Relaxed structures from a DFT study of an N vacancy near the interface of Si3N4 on the polar faces of GaN

They can include metastable forms and reference structures, such as a clean host or a free molecule. Learned potentials proposed many of the starting structures, and made any amorphous part.

A periodic cell (Ga150H42N291Si100, charge -1), relaxed in HSE06:
583
Lattice="11.0371 11.4701 0 -11.9201 11.4701 0 -0.2932 -0.2245 23.9293" pbc="T T T"
H -4.246 10.325 0.021
H 7.302 10.294 0.037
N -1.765 12.713 0.445
N 0.029 6.67 0.495
N 9.72 12.716 0.457
N -0.419 18.109 0.542
N -2.33 4.408 0.642
N -2.743 15.884 0.688
N 5.676 16.458 0.748
N 0.74 3.591 0.823
N 2.166 8.862 0.841
N -0.943 9.658 0.782
N -7.183 11.097 0.78
N 4.303 11.089 0.777
N -4.938 13.447 0.822
N 6.548 13.437 0.81
N 3.393 14.191 0.835
N 0.315 15.043 0.834
N -5.797 16.458 0.773
N 1.712 20.345 0.847
N -1.388 21.121 0.809
N 3.043 5.76 0.901
N -3.183 7.374 0.908
N -6.224 8.088 0.897
N 5.261 8.072 0.922
N -10.255 11.933 0.888
N 1.244 11.909 0.862
N -8.1 14.197 0.852
N 2.602 17.257 0.882
N -3.619 18.836 0.94
N -4.068 10.416 1.009
N 7.428 10.406 1.03
Ga -0.565 4.921 1.34
Ga -1.354 7.861 1.335
Ga -2.254 10.984 1.321
Ga -3.192 13.98 1.26
Ga 8.294 13.977 1.252
Ga 0.396 1.727 1.409
Ga -3.644 5.577 1.436
Ga 4.733 6.254 1.449
Ga 1.775 7.03 1.368
Ga 0.84 10.188 1.399
Ga 9.239 10.996 1.356
Ga -0.041 13.157 1.364
Ga 5.25 14.649 1.407
Ga -6.246 14.651 1.425
Ga -0.973 16.353 1.419
Ga 4.302 17.739 1.414
Ga 1.331 18.514 1.374
Ga -1.79 19.324 1.364
Ga 0.391 21.677 1.415
Ga 2.539 4.08 1.516
Ga -7.571 9.348 1.502
Ga 3.915 9.339 1.503
Ga 6.091 11.743 1.451
Ga -5.399 11.752 1.459
Ga -8.555 12.383 1.471
Ga 2.935 12.376 1.456
Ga 2.137 15.561 1.466
Ga -4.083 17.039 1.467
Ga -4.488 8.626 1.557
Ga 6.995 8.62 1.583
N -0.614 4.949 3.208
N -2.677 2.512 3.264
N -1.395 7.896 3.292
N -2.265 10.959 3.297
N 9.232 10.97 3.333
N -0.087 13.218 3.34
N -3.129 13.987 3.275
N -0.956 16.31 3.341
N -1.817 19.329 3.325
N 0.37 1.818 3.389
N -3.641 5.576 3.353
N 4.789 6.308 3.418
N 1.69 7.093 3.351
N -7.575 9.371 3.418
N 3.911 9.366 3.42
N 0.816 10.129 3.369
N -5.391 11.675 3.408
N 6.096 11.669 3.405
N -8.443 12.423 3.414
N 3.039 12.42 3.406
N -6.286 14.738 3.38
N 5.213 14.735 3.367
N 2.127 15.474 3.409
N -4.054 17.027 3.388
N 4.36 17.795 3.383
N 1.242 18.571 3.358
N 0.371 21.614 3.381
N 2.497 3.989 3.463
N -4.488 8.628 3.459
N 6.999 8.621 3.485
Ga -2.295 4.298 3.942
Ga -1.352 1.282 4.04
Ga 2.986 5.776 4.03
Ga -0.077 6.641 3.98
Ga -3.136 7.348 4.002
Ga 2.121 8.857 4.027
Ga -0.954 9.668 3.977
Ga -4.025 10.437 4.009
Ga 7.468 10.441 4.025
Ga 1.245 11.925 3.987
Ga -10.241 11.957 4.011
Ga -1.832 12.72 3.995
Ga -4.919 13.475 3.966
Ga 6.583 13.472 3.957
Ga 3.464 14.206 4.028
Ga 0.361 14.985 4
Ga -2.714 15.747 3.988
Ga -5.829 16.5 4.037
Ga 5.649 16.509 4.016
Ga 2.575 17.283 3.982
Ga -0.498 18.08 4.025
Ga -3.571 18.811 4.029
Ga 1.675 20.345 4.034
Ga -1.386 21.133 3.997
Ga 0.645 3.67 4.122
Ga -6.255 8.089 4.059
Ga 5.221 8.076 4.075
Ga -7.138 11.164 4.068
Ga 4.351 11.157 4.061
Ga -8.049 14.212 4.055
N -2.313 4.287 5.893
N -0.078 6.63 5.925
N -3.141 7.352 5.944
N -0.947 9.659 5.935
N -4.888 13.45 5.937
N 6.593 13.45 5.93
N -2.701 15.749 5.94
N 2.581 17.266 5.948
N -1.26 1.291 6.003
N 2.963 5.681 5.995
N -6.247 8.085 5.993
N 5.221 8.065 6.008
N 2.141 8.851 5.974
N -4.012 10.412 5.961
N 7.489 10.426 5.975
N -7.105 11.132 6.009
N 4.359 11.148 6.004
N -10.178 11.869 5.97
N 1.259 11.92 5.961
N -1.815 12.697 5.959
N -7.954 14.165 5.99
N 3.474 14.205 5.978
N 0.374 14.978 5.957
N -5.801 16.495 5.977
N 5.666 16.502 5.957
N -0.507 18.052 5.971
N -3.573 18.814 5.968
N 1.7 20.324 5.981
N -1.381 21.118 5.954
Ga -0.427 4.721 6.305
Ga -2.669 2.502 6.574
Ga -3.595 5.559 6.552
Ga 4.74 6.247 6.609
Ga 1.705 7.041 6.584
Ga -1.379 7.88 6.588
Ga -4.471 8.624 6.572
Ga 7.008 8.626 6.581
Ga -7.575 9.356 6.619
Ga 3.899 9.356 6.615
Ga -10.654 10.136 6.634
Ga 0.819 10.135 6.613
Ga -2.254 10.914 6.611
Ga 9.27 10.961 6.62
Ga -5.343 11.674 6.604
Ga 6.137 11.679 6.601
Ga -8.439 12.405 6.633
Ga 3.019 12.426 6.62
Ga -0.049 13.195 6.622
Ga -3.143 13.963 6.59
Ga -6.225 14.703 6.606
Ga 5.253 14.708 6.584
Ga 2.146 15.485 6.598
Ga -0.936 16.257 6.595
Ga -4.037 17.025 6.574
Ga 4.343 17.762 6.598
Ga 1.275 18.544 6.599
Ga -1.815 19.353 6.611
Ga 0.63 1.843 6.713
Ga 2.481 3.781 6.691
N -0.434 4.742 8.402
N -2.704 2.485 8.532
N -3.582 5.557 8.491
N -6.679 6.277 8.548
N 1.731 7.076 8.53
N -1.359 7.889 8.54
N -4.472 8.62 8.519
N 7.005 8.623 8.526
N -3.145 13.961 8.545
N 5.238 14.699 8.538
N -0.919 16.255 8.548
N -4.03 17.03 8.511
N 1.286 18.545 8.543
N 2.623 4.007 8.649
N 4.799 6.28 8.556
N -7.574 9.343 8.561
N 3.901 9.35 8.556
N -10.645 10.132 8.611
N 0.827 10.14 8.586
N -2.251 10.901 8.573
N 9.227 10.902 8.581
N -5.355 11.656 8.57
N 6.117 11.66 8.564
N -8.451 12.418 8.6
N 3.016 12.429 8.576
N -0.04 13.191 8.596
N -6.23 14.695 8.561
N 2.147 15.48 8.558
N -1.802 19.368 8.561
N 0.412 1.686 8.694
Ga -2.219 4.293 9.063
Ga -5.33 5.007 9.148
Ga -0.044 6.55 9.077
Ga -3.132 7.344 9.109
Ga -6.231 8.069 9.14
Ga 5.243 8.072 9.137
Ga -2.705 15.765 9.133
Ga -0.487 18.065 9.144
Ga -3.578 18.821 9.125
Ga -1.376 1.219 9.201
Ga 0.855 3.498 9.239
Ga 3.027 5.792 9.208
Ga -9.332 8.844 9.23
Ga 2.138 8.843 9.211
Ga -4.021 10.386 9.188
Ga 7.456 10.393 9.186
Ga -7.141 11.126 9.186
Ga 4.332 11.133 9.174
Ga -1.819 12.689 9.195
Ga -4.909 13.44 9.197
Ga 6.571 13.447 9.179
Ga 3.47 14.213 9.21
Ga 0.403 14.978 9.238
Ga -5.784 16.479 9.164
Ga 2.585 17.259 9.201
Ga -0.92 9.661 9.273
Ga -10.185 11.889 9.322
Ga 1.277 11.902 9.275
Ga -7.993 14.2 9.25
Ga -1.361 21.146 9.29
N -2.253 4.332 11.011
N -0.052 6.614 11.02
N -3.126 7.369 11.026
N -3.566 18.841 11.042
N -1.41 1.233 11.148
N -5.322 4.973 11.102
N -6.221 8.033 11.079
N 5.257 8.038 11.078
N -7.181 11.076 11.127
N 4.291 11.083 11.112
N -1.843 12.703 11.137
N -2.71 15.803 11.059
N -5.767 16.447 11.118
N 2.576 17.263 11.148
N -0.492 18.097 11.066
N 3.018 5.803 11.159
N -9.322 8.82 11.19
N 2.152 8.825 11.173
N -4.035 10.381 11.16
N 7.439 10.387 11.161
N -4.91 13.42 11.167
N 6.562 13.426 11.151
N -8 14.209 11.207
N 3.465 14.22 11.168
N 0.397 14.992 11.236
N 0.84 3.523 11.251
N -0.913 9.729 11.31
N -10.174 11.883 11.308
N 1.287 11.889 11.258
N -1.355 21.205 11.328
Ga -0.504 4.857 11.642
Ga -2.69 2.564 11.68
Ga -3.583 5.607 11.689
Ga -6.664 6.237 11.704
Ga 4.808 6.244 11.712
Ga -1.374 7.877 11.71
Ga -4.469 8.572 11.701
Ga 7.006 8.58 11.705
Ga 3.938 9.27 11.739
Ga -5.425 11.614 11.722
Ga 6.046 11.623 11.713
Ga -3.131 14.025 11.702
Ga -0.949 16.33 11.655
Ga -4.038 17.087 11.718
Ga -1.821 19.361 11.736
Ga 0.363 1.706 11.848
Ga 1.675 7.043 11.8
Ga -7.535 9.265 11.751
Ga -0.075 13.175 11.844
Ga -6.232 14.681 11.791
Ga 5.237 14.68 11.767
Ga 1.244 18.51 11.822
Ga 2.616 4.048 11.921
Ga -2.337 10.987 11.857
Ga 9.136 10.995 11.865
Ga -8.4 12.42 11.883
Ga 3.06 12.424 11.854
Ga 2.174 15.513 11.92
Ga -10.538 10.092 12.022
Ga 0.936 10.095 11.997
H 0.209 1.519 13.394
H 3.314 12.58 13.442
H -0.215 12.989 13.389
N -2.529 2.947 13.538
N 5.671 11.476 13.549
H -8.081 12.592 13.481
N -0.676 5.192 13.578
N -3.385 5.763 13.612
N -6.456 6.08 13.603
N 5.026 6.087 13.609
N -1.482 7.805 13.614
N -4.495 8.262 13.592
N 6.986 8.269 13.597
N -5.806 11.456 13.553
N -2.965 14.416 13.554
N -1.117 16.662 13.591
N -3.828 17.237 13.635
N -1.922 19.278 13.635
N 1.396 7.128 13.729
N -7.417 8.659 13.747
N 4.059 8.666 13.739
N 0.96 18.592 13.746
N 2.958 4.27 13.804
N 2.507 15.74 13.801
N -2.892 11.466 13.943
N 8.587 11.464 13.943
N -6.334 14.596 13.881
N 5.135 14.592 13.871
H -0.008 4.531 13.996
N -9.905 9.803 13.972
N 1.568 9.809 13.957
H -0.452 15.999 14.014
Si -2.317 4.565 14.067
Si -3.075 7.402 14.137
H -7.206 9.593 14.128
H 4.265 9.601 14.12
H -5.368 14.842 14.118
H 6.104 14.847 14.091
Si -2.759 16.036 14.08
Si -5.98 7.59 14.193
Si 5.498 7.598 14.194
Si -3.517 18.877 14.152
Si -0.22 6.829 14.254
Si -0.66 18.298 14.268
Si -7.361 16.106 14.362
Si 4.11 16.102 14.359
H 0.46 2.652 14.455
Si 2.382 8.33 14.473
H -2.152 10.973 14.49
H 9.325 10.971 14.492
H 0.012 14.121 14.465
Si 1.945 19.797 14.487
Si -4.515 11.178 14.627
Si 6.964 11.179 14.623
Si -6.336 12.788 14.565
Si 5.168 12.801 14.578
Si -3.084 13.181 14.715
Si 8.403 13.184 14.704
N 0.562 3.392 15.153
N 0.114 14.861 15.163
Si 2.183 3.904 15.27
Si -10.575 10.588 15.263
Si 0.9 10.592 15.25
N -4.667 12.84 15.279
N 6.823 12.844 15.283
Si 1.735 15.376 15.272
N -10.391 12.265 15.513
N 1.085 12.268 15.507
N -2.267 4.319 15.733
N -0.801 10.644 15.674
N -2.712 15.79 15.747
N -1.24 22.111 15.682
N -3.01 7.848 15.847
N 2.925 14.207 15.847
N -1.371 1.832 15.901
N -5.784 7.639 15.905
N 5.694 7.644 15.906
N -4.886 10.169 15.931
N 6.59 10.172 15.927
N -7.262 11.923 15.907
N 4.22 11.932 15.901
N -1.818 13.302 15.911
N -8.551 14.204 15.851
N -3.452 19.322 15.86
N -0.391 6.78 16.004
N -0.834 18.25 16.018
N -7.216 16.294 16.094
N 4.256 16.295 16.091
Si -0.859 3.455 16.162
N -8.672 8.034 16.176
N 2.805 8.037 16.165
Si -1.305 14.924 16.175
Si -0.094 0.8 16.28
H -2.427 5.106 16.346
Si -0.536 12.271 16.279
Si -8.893 12.642 16.285
Si 2.583 12.644 16.277
N 1.951 5.248 16.402
Si -4.439 8.581 16.433
Si 7.037 8.585 16.438
H -2.872 16.578 16.358
N 1.504 16.72 16.405
Si -1.672 7.577 16.887
Si -7.099 7.923 16.902
Si 4.376 7.924 16.896
N -10.188 10.02 16.904
N 1.289 10.023 16.89
Si -6.205 10.861 16.919
Si 5.273 10.862 16.915
Si -2.116 19.048 16.901
Si -7.387 14.804 16.985
Si 4.087 14.805 16.983
Si 0.491 5.746 17.145
H -5.516 13.506 17.062
H 5.965 13.514 17.061
Si 3.444 5.388 17.205
Si 2.999 16.859 17.205
Si 0.048 17.216 17.158
Si -0.362 10.194 17.294
Si -0.803 21.665 17.303
N -7.23 9.57 17.526
N 4.245 9.573 17.517
N -0.412 4.209 17.604
Si -8.964 9.156 17.603
Si 2.512 9.16 17.591
N -0.854 15.68 17.616
N -6.235 13.816 17.72
N 5.24 13.817 17.714
H -4.668 6.05 17.83
H -5.11 17.518 17.846
N -1.179 8.911 17.927
N -9.327 12.821 17.93
N 2.145 12.822 17.922
N -1.619 20.381 17.939
N -0.143 0.312 18.004
N -0.584 11.78 18.001
N -2.078 6.428 18.081
N 4.062 6.696 18.099
N -4.395 8.764 18.149
N -2.521 17.899 18.094
N 3.62 18.163 18.102
N 3.499 3.998 18.205
N 7.083 8.767 18.153
N -5.081 11.587 18.176
N 6.399 11.586 18.173
N 3.052 15.467 18.202
H -9.872 12.081 18.342
H 1.599 12.081 18.332
N 0.601 6.746 18.574
N 0.159 18.215 18.59
H -3.183 13.612 18.681
H 8.294 13.609 18.686
Si -3.55 5.991 18.786
Si -3.992 17.46 18.802
Si -4.115 10.358 18.875
Si 7.365 10.36 18.878
Si -9.243 14.194 18.941
Si 2.23 14.193 18.938
Si -1.419 3.889 19.04
N -1.827 2.207 19.116
Si 5.452 12.743 19.149
N -2.27 13.677 19.117
Si -1.86 15.359 19.053
Si -6.023 12.747 19.155
N -3.128 4.424 19.325
N -9.367 8.842 19.337
N 2.11 8.845 19.324
N -3.566 15.896 19.347
Si -1.112 0.684 19.422
Si -0.911 6.513 19.366
Si -1.555 12.152 19.417
Si -1.354 17.983 19.38
N -2.504 10.671 19.491
N 8.976 10.673 19.497
Si -1.375 9.295 19.627
Si -1.814 20.767 19.638
Si -4.981 8.122 19.713
Si 6.501 8.124 19.718
Si 4.274 6.274 19.82
Si 3.832 17.744 19.822
Si 1.602 7.263 19.921
Si 1.159 18.733 19.939
N 1.303 3.027 19.964
N -6.944 11.403 19.959
N 4.533 11.397 19.951
N 0.861 14.499 19.969
N -0.548 4.976 20.062
N -8.099 13.759 20.121
N 3.377 13.751 20.113
N -0.99 16.446 20.077
N -3.986 6.854 20.237
N -6.497 16.372 20.18
N 4.977 16.368 20.166
N -4.425 18.329 20.25
N 2.562 5.859 20.259
N -1.59 7.773 20.305
N -6.586 7.923 20.269
N 4.893 7.924 20.266
N -4.843 9.751 20.313
N 6.639 9.753 20.316
N 2.12 17.329 20.27
N -2.028 19.244 20.32
Si -4.378 4.047 20.421
N 5.953 13.947 20.354
N -5.523 13.95 20.367
Si -4.814 15.518 20.444
N -9.78 11.789 20.507
N 1.694 11.787 20.503
Si 1.123 4.656 20.604
N -0.029 9.889 20.573
Si -9.759 10.063 20.575
Si 1.717 10.06 20.567
Si 0.683 16.126 20.614
N -0.467 21.359 20.583
Si -6.698 9.741 20.802
Si 4.78 9.738 20.799
Si -8.148 12.201 20.808
Si 3.329 12.193 20.8
Si -7.026 14.832 20.766
Si 4.451 14.828 20.751
N -0.487 0.931 21.139
Si 1.131 1.601 21.055
H -0.387 10.7 21.091
N -0.933 12.405 21.137
Si 0.687 13.069 21.053
H -0.825 22.174 21.097
Si -2.791 7.366 21.458
N 0.693 7.362 21.52
H 0.15 8.223 21.473
Si -3.232 18.841 21.473
N 0.25 18.831 21.549
H -0.293 19.691 21.499
N -8.339 9.89 21.669
N 3.137 9.888 21.662
Si -4.218 10.088 21.912
Si 7.258 10.091 21.918
N -4.13 4.306 22.151
N -3.551 11.745 22.152
N 7.931 11.743 22.164
N -4.564 15.775 22.181
N 0.767 4.832 22.308
N -1.94 6.019 22.336
N -3.284 8.736 22.31
N 8.192 8.739 22.324
N 0.327 16.3 22.322
N -5.949 10.15 22.399
N 5.527 10.146 22.397
N -7.407 15.101 22.422
N 4.066 15.099 22.405
N -2.379 17.496 22.361
Si -1.669 1.256 22.517
N 1.672 2.305 22.536
N -1.361 3.031 22.51
H -6.004 6.116 22.548
H -4.354 12.287 22.486
H 7.133 12.283 22.514
N -7.853 12.412 22.483
N 3.627 12.405 22.474
Si -2.116 12.729 22.509
N 1.228 13.771 22.537
N -1.804 14.504 22.524
H 5.482 6.116 22.568
Si -0.172 6.242 22.621
Si -0.614 17.705 22.648
Si -2.524 4.391 22.812
Si -2.957 15.868 22.843
Si 5.334 16.191 22.929
Si 0.374 3.357 23.036
Si -7.427 10.832 22.962
Si 4.051 10.826 22.958
Si 2.981 13.873 23.045
Si -0.068 14.823 23.043
Si -6.143 16.191 22.953
Si -8.504 13.88 23.06
H -1.294 9.425 23.693
H -1.753 20.889 23.72
H -3.529 7.318 23.83
H -6.481 7.918 23.809
H 5.011 7.888 23.833
H 1.928 8.642 23.751
H 1.472 20.125 23.757
H -3.964 18.773 23.861
